Computed values

DFT-r2SCAN gives MnAu3Ga [Cmcm] a mean Bader basin volume (Mn) of 11.1 Å³, a mean Bader basin volume (Au) of 19.8 Å³ and a mean Bader basin volume (Ga) of 12.9 Å³.

DFT-r2SCAN gives BaPdPtAl [R3m, rhombohedral] a mean Bader basin volume (Ba) of 27.8 Å³, a mean Bader basin volume (Pd) of 25.8 Å³, a mean Bader basin volume (Pt) of 30.7 Å³ and a mean Bader basin volume (Al) of 10.0 Å³.

DFT-r2SCAN gives Y8AuGe5 [I-4, tetragonal] a mean Bader basin volume (Y) of 17.1 Å³, a mean Bader basin volume (Au) of 36.1 Å³ and a mean Bader basin volume (Ge) of 34.8 Å³.

r2SCAN+rVV10 predicts that CaMgSnAs2 [Cmc21, orthorhombic] has a mean Bader basin volume (Ca) of 14.9 Å³, a mean Bader basin volume (Mg) of 6.6 Å³, a mean Bader basin volume (Sn) of 30.9 Å³ and a mean Bader basin volume (As) of 38.3 Å³.

r2SCAN+U gives Ra2NiTe3O12 [R-3m] a mean Bader basin volume (Ra) of 30.9 Å³, a mean Bader basin volume (Ni) of 8.7 Å³, a mean Bader basin volume (Te) of 8.5 Å³ and a mean Bader basin volume (O) of 13.8 Å³.

DFT-r2SCAN predicts that AgNiTe [P4/nmm, tetragonal] has a mean Bader basin volume (Ag) of 18.6 Å³, a mean Bader basin volume (Ni) of 11.9 Å³ and a mean Bader basin volume (Te) of 25.4 Å³.

DFT-r2SCAN gives MnAu7 [Fm-3m, cubic] a mean Bader basin volume (Mn) of 11.6 Å³ and a mean Bader basin volume (Au) of 18.2 Å³.

DFT-r2SCAN predicts that BiB2O4(OH) [P31, trigonal] has a mean Bader basin volume (Bi) of 17.6 Å³, a mean Bader basin volume (H) of 1.8 Å³, a mean Bader basin volume (B) of 1.2 Å³ and a mean Bader basin volume (O) of 12.9 Å³.